Computed values

Within DD-r2SCAN, the tin–vacancy complex (Sn(In)–Vac(Ga)) in CuAu-I ordered In0.5Ga0.5As (chemically ordered alloy, most stable configuration at every charge state) (remark: not checked against measurements) is found to have an Ω_rel for q = -2 with EF at the valence-band maximum of -13.6 Å³, a defect relaxation volume in charge state -2 at EF = E_CBM of -45.5 Å³, a ∂E^f/∂ε_biax, (001) plane, tensile ε > 0, q = -2, EF = VBM of 91 meV/%, a minimum strain derivative of the defect formation energy over orientations, uniaxial tension along [100] of the tetragonal cell, charge state -2, Fermi level at the VBM of 43 meV/% and a max ∂E_form/∂ε for uniaxial stress along tetragonal [100], tension positive, maximum taken over orientations, charge state q = -2, εF = VBM of 46 meV/%. Within DD-r2SCAN, the tantalum–hydrogen complex (Ta(Hf)–H(i)) in ferroelectric orthorhombic hafnium(IV) oxide (lowest formation energy configuration for each q) (remark: not checked against measurements) is found to have an Ω_rel at q = 0 of -1.1 Å³, a slope of the defect formation energy versus biaxial strain in the (001) plane (tensile positive) for charge state 0 of 19 meV/% and a strain coefficient of the formation energy for uniaxial stress along [100], tension positive, charge state q = 0 of 26 meV/%. Within HSE06, C on N's site next to a vacancy of N in Si2N2O [Cmc21] (in its lowest form at each charge) (remark: the pair may not be bound; not checked against measurements) is found to have an Ω_rel for q = -2 with EF at the valence-band maximum of 7.8 Å³, a defect relaxation volume in charge state -2 at EF = E_CBM of -10.7 Å³, a ∂E^f/∂ε_biax, (001) plane, tensile ε > 0, q = -2, EF = VBM of 69 meV/% and a slope of defect formation energy vs. tensile strain, uniaxial stress along [100], charge -2, Fermi level at the valence band edge of -46 meV/%. Within DD-r2SCAN, the aluminum–germanium complex (Al(Zr)–Ge(Zr)) in monoclinic zirconium(IV) oxide [#14] (lowest formation energy configuration for each q) (remark: not checked against measurements) is found to have an Ω_rel for q = -1 with EF at the valence-band maximum of -3.4 Å³, a defect relaxation volume in charge state -1 at EF = E_CBM of -3.7 Å³, a ∂E^f/∂ε_biax, (001) plane, tensile ε > 0, q = -1, EF = VBM of 314 meV/% and a slope of defect formation energy vs. tensile strain, uniaxial stress along [100], charge -1, Fermi level at the valence band edge of 0 meV/%. The antimony–vacancy complex (Sb(Si)–Vac(Si)) in c-elemental silicon (lowest formation energy configuration for each q) was studied in r²SCAN (remark: the spin is unsure), where its Ω_rel at q = 0 equals -6.5 Å³, its biaxial strain coefficient of the defect formation energy ((001) plane, tensile positive), lowest value over all orientations, charge state 0 equals -11 meV/%, its upper bound over defect orientations of the formation energy change per unit tensile biaxial strain in the (001) plane, defect charge 0 equals 173 meV/%, its dE_f/dε for uniaxial stress ∥ [110] (ε > 0 in tension, q = 0, min. over orientations) equals -16 meV/% and its dE_f/dε for uniaxial stress ∥ [110] (ε > 0 in tension, q = 0, max. over orientations) equals 163 meV/%. Within DD-r2SCAN, the vacancy–fluorine complex (Vac(Si)–F(i)) in 4H-carborundum (lowest formation energy configuration for each q) (remark: the spin is unsure; not checked against measurements) is found to have an Ω_rel for q = -1 with EF at the valence-band maximum of 7.1 Å³, a defect relaxation volume in charge state -1 at EF = E_CBM of 6.6 Å³, a ∂E^f/∂ε_biax, (001) plane, tensile ε > 0, q = -1, EF = VBM of -181 meV/%, a minimum ∂E_form/∂ε over orientations, uniaxial tension along [100] with lateral relaxation, charge state -1, Fermi level at Ev of -88 meV/% and a max. dE_f/dε over orientations (uniaxial stress ∥ [100], tensile ε > 0, q = -1, EF = E_VBM) of -40 meV/%.